Simulation summary

Formula	Space group	Theory	Heat of formation [eV/atom]
orthorhombic MgSb$_3$	Pmm2, no. 25	r2SCAN+rVV10	-0.10
rhombohedral Ca$_2$AsP	R3m, no. 160	r2SCAN+rVV10	-1.20
cubic Al$_3$Co$_2$Si	Fd-3m, no. 227	DFT (r2SCAN)	-0.45
orthorhombic CdSrBaAsP	Cmc2$_1$, no. 36	r2SCAN+rVV10	-1.15
monoclinic Ag$_3$KTe$_2$	C2/m, no. 12	r2SCAN+rVV10	-0.44
triclinic C$_{15}$H$_{16}$N$_2$O$_3$	P-1, no. 2	r2SCAN+rVV10	-0.19
ReNClF5	P21/m	r2SCAN+rVV10	-1.73
tetragonal BiInMg$_2$	P4/mmm, no. 123	r2SCAN+rVV10	-0.11
trigonal Ta$_2$YRb$_3$O$_8$	P-3m1, no. 164	DFT (r2SCAN)	-2.90
rhombohedral Al$_7$Ag$_2$Yb$_3$	R-3m, no. 166	DFT (r2SCAN)	-0.42
orthorhombic Ta$_3$B$_4$	Immm, no. 71	DFT (r2SCAN)	-0.83
rhombohedral In$_2$Mg$_{15}$Ca$_2$	R-3m, no. 166	DFT (r2SCAN)	-0.08
hexagonal Zn$_4$PdHf	P6/mmm, no. 191	DFT (r2SCAN)	-0.34
AcMn3Ga4O12	Im-3	r2SCAN+U	-2.32
hexagonal CdCuCe	P-62m, no. 189	DFT (r2SCAN)	-0.22
trigonal ZnRh$_3$Sc$_2$	P-3m1, no. 164	DFT (r2SCAN)	-0.94
K3Pb2NpSe6	C2/m	r2SCAN+rVV10	-1.23
tetragonal NiU$_2$Sb$_4$	P-4m2, no. 115	r2SCAN+rVV10	-0.57
needle-like SrHfSe3	Pnma	r2SCAN+rVV10	-1.86
monoclinic IrFeSe$_4$	P2$_1$/c, no. 14	DFT (r2SCAN)	-0.31
orthorhombic TiPbLi$_2$O$_4$	Pmn2$_1$, no. 31	DFT (r2SCAN)	-2.39
Y5NiSe4	I4/m	DFT (r2SCAN)	-1.71
orthorhombic AlZnNb	Imma, no. 74	DFT (r2SCAN)	-0.40
SrMg3Sn2	C2/m	DFT (r2SCAN)	-0.43
Na2LiP3O9·4H2O	P-1	DFT (r2SCAN)	-1.81
LaAgIn	P-62m	DFT (r2SCAN)	-0.52
orthorhombic AlZnKF$_6$	Pnma, no. 62	DFT (r2SCAN)	-3.31
monoclinic PaIn$_2$SrI$_8$	P2/m, no. 10	r2SCAN+rVV10	-1.07
trigonal NpPbNaBr$_6$	P-31c, no. 163	r2SCAN+rVV10	-1.56
monoclinic Ag$_7$Cu$_2$	C2/m, no. 12	DFT (r2SCAN)	0.05
orthorhombic Bi$_2$OSF$_2$	Pmc2$_1$, no. 26	r2SCAN+rVV10	-1.67
C10H22N4S2	P21/c	r2SCAN+rVV10	-0.13